Simulation summary

Q: What does PET-OMat-S (machine-learned potential) give for CaLaPt2Ni6B2 (P6/mmm) (remark: without LO-TO splitting)?
A: The highest Γ-point phonon frequency is 632 cm^-1.

Q: What does SevenNet-0 (machine-learned potential) give for Hf6WSi (Pm-3) (remark: without LO-TO splitting)?
A: The highest Γ-point phonon frequency is 163 cm^-1.

Task: estimate the DFT (PBEsol) result for Be2Si2P3Sb (C2) (remark: without LO-TO splitting).
Answer: highest Γ-point phonon frequency 592 cm^-1

Q: What does rVV10 give for C2H8FN4O4P (Cc) (under an applied pressure of 1.5 GPa) (remark: doubtful: the cell isn't fully relaxed; without LO-TO splitting)?
A: The highest Γ-point phonon frequency is 3504 cm^-1.

Task: estimate the DFT (PBEsol) result for Sc2Rh4CdAl (P4/mmm) (remark: without LO-TO splitting).
Answer: highest Γ-point phonon frequency 323 cm^-1

Task: estimate the DFT (PBEsol) result for Ti4Ir3 (R-3) (remark: without LO-TO splitting).
Answer: highest Γ-point phonon frequency 294 cm^-1

Task: estimate the MACE-MPA-0 (machine-learned potential) result for V2CrRu9 (P4/mmm) (remark: without LO-TO splitting).
Answer: highest Γ-point phonon frequency 193 cm^-1

Q: What does PET-OMat-S (machine-learned potential) give for CaSmPd2As2 (P-3m1) (remark: without LO-TO splitting)?
A: The highest Γ-point phonon frequency is 222 cm^-1.

Q: What does DFT (PBEsol) give for MgZrAu (P-62m) (remark: without LO-TO splitting)?
A: The highest Γ-point phonon frequency is 313 cm^-1.

Q: What does MACE-MPA-0 (machine-learned potential) give for ZrCo2As2 (P-3m1) (remark: without LO-TO splitting)?
A: The highest Γ-point phonon frequency is 273 cm^-1.

Task: estimate the MACE-MPA-0 (machine-learned potential) result for Sc4Sb2GeP (P-3m1) (remark: without LO-TO splitting).
Answer: highest Γ-point phonon frequency 297 cm^-1

Q: What does MACE-MPA-0 (machine-learned potential) give for Y4LaSb5 (I4/m) (remark: without LO-TO splitting)?
A: The highest Γ-point phonon frequency is 160 cm^-1.

Q: What does MACE-MPA-0 (machine-learned potential) give for Y3Co3In (Cmcm) (remark: without LO-TO splitting)?
A: The highest Γ-point phonon frequency is 231 cm^-1.

Q: What does SevenNet-l3i5 (machine-learned potential) give for Ba2MnB2O6 (R-3m) (remark: not the ground state; without LO-TO splitting)?
A: The highest Γ-point phonon frequency is 1172 cm^-1.

Task: estimate the DFT (PBEsol) result for LaSb (P4/mmm) (remark: without LO-TO splitting).
Answer: highest Γ-point phonon frequency 104 cm^-1

Task: estimate the SevenNet-0 (machine-learned potential) result for Mg4ScAlO7 (P63/mmc) (remark: without LO-TO splitting).
Answer: highest Γ-point phonon frequency 731 cm^-1